Calculated properties

When CaCu2O4 [I41/a] is calculated with GW (G0W0 from r2SCAN), the calculated minimum direct energy gap is 1.77 eV, the Z(VBM) is 0.65, the quasiparticle weight at the conduction band minimum is 0.67, the calculated band gap with SOC is 1.74 eV and the calculated lowest direct bandgap including spin-orbit interaction is 1.77 eV.
We ran r2SCAN+U on DyVO3 [P2_1/c] and found that its bulk modulus B0 is 203 GPa.
When CrMnRuSi [I-4m2] is calculated with r²SCAN, the average Bader volume of Cr is 10.3 Å3, the average Bader volume of Mn is 10.7 Å3, the average Bader volume of Ru is 16.7 Å3 and the average Bader volume of Si is 14.2 Å3.
When the 193Ir Mössbauer spectrum of Ca3Ir2Ge4 [C2/m] is calculated with r²SCAN, the Ir quadrupole splitting is 1.74 mm/s, the main component Vzz of the EFG tensor at Ir is 9.88 ×10²¹ V/m² and the ηQ(Ir) is 0.96.